Calculated properties

Q: What does r2SCAN meta-GGA give for Co5Al6 [Immm]?
A: The shear modulus of elasticity is 112 GPa and the Young modulus is 269 GPa.

Task: estimate the r2SCAN+U+rVV10 result for orthorhombic VMnO4 [Imma, orthorhombic].
Answer: volume 10.4 Å³/atom